First-principles data

We ran DD-RSH-CAM+SOC on Pb2O3 (R-3) and found that its computed widest gap near the Fermi level is 2.370 eV and its computed gap between filled and empty levels is 2.370 eV.
When the TiTaNbIr (110) surface (F-43m) (6.7-Å-thick slab) is calculated with r2SCAN, the density of states within about 0.2 eV of the Fermi level is 1.051 states/eV per atom.
We ran r2SCAN on the PtAgCu2 (110) surface (P4/mmm) (5.9-Å-thick slab) (remark: doubtful) and found that its density of states within about 0.2 eV of the Fermi level is 0.366 states/eV per atom.
When a (110) slab of BaVS3 (thickness ~11 Å, Se replacing the outermost S atoms) is calculated with PBEsol, the work function is 3.56 eV.
We ran r2SCAN on Nb2CoRuAl (C2/c) and found that its computed band gap is 0.00 eV.
We ran MS-PBEl on ordered Sr0.5Ca0.5PdGa2Si (C2) (remark: doubtful: this method may have relaxed the cell to another structure than the given one) and found that its density of states within about 0.4 eV of the Fermi level is 0.325 states/eV per atom and its energy of mixing from CaPdGa2Si and SrPdGa2Si in the Imm2 structure is 6.526 meV/atom.
We ran HSE06 on the Pd4Au2Cu5 (100) surface (C2/m) (12.8-Å-thick slab) and found that its work function is 4.68 eV.
We ran PBEsol on K3CrH6 (Fm-3m) and found that its shear modulus (Hill average) is 15.42 GPa, its Young's modulus (Hill average) is 38.42 GPa, its elastic constant C11 is 56.69 GPa, its elastic constant C12 is 9.45 GPa, its elastic constant C44 is 11.51 GPa and its largest spin moment on one atom is 2.219 μB.
When PbSnSSe (P21/m) is calculated with TPSS (remark: doubtful: it includes the strain energy of another functional's geometry), the formation energy is -0.52 eV/atom.
We ran PET-OMat-S (machine-learned potential) on gallium incorporated on the silicon sublattice in La3CuSiS7 (P63) (site fraction 1/4) and found that its substitution energy is 0.70 eV.
We ran r2SCAN+SOC on the WMoC (10-10) surface (P-3m1) (5.3-Å-thick slab) and found that its surface energy is 3.05 J/m2.
When ordered Ba0.5Sr0.5CaZnN2 (Amm2) is calculated with HISS, the volume is 18.6 Å³/atom.
When the (001) surface of Cs2VF4 (I4/mmm) (7.3 Å film) is calculated with r2SCAN (remark: not the ground state), the surface energy is 0.11 J/m2.
When a neutral zinc monovacancy in LiNbO3-type ZnPbO3 (R3c) (40 atoms/cell) is calculated with PBEsol+D3, the net spin moment of the cell is 1.997 μB and the largest spin moment on one atom is 0.200 μB.
We ran HSE06 on the Li2PbGeSe4 (100) surface (I-42m) (6.8-Å-thick slab) and found that its computed band gap is 2.48 eV.
We ran r2SCAN+rVV10 on Pd5Cd (C2/m) and found that its density of states within about 0.4 eV of the Fermi level is 1.157 states/eV per atom.